Calculated properties

r2SCAN gives Sn on In's site next to a vacancy of Ga in InGaZnO4 in P2/m (Ga and Zn ordered in rows, charge -2, on the In site with 6 O at 2.17 to 2.23 Å) (remark: such values missed their lab check, which had only other elements) a ΔEB(Zn 2p) relative to the perfect crystal (initial state, mean of 2 atoms 2.9 Å from the defect centre) of -0.82 eV, an initial-state ΔBE(Ga 2p) vs. defect-free crystal (single atom at r = 4.0 Å from defect center) of -1.16 eV and a ΔEB(Zn 2p) relative to the perfect crystal (initial state, mean of 2 atoms 4.6 Å from the defect centre) of -1.04 eV.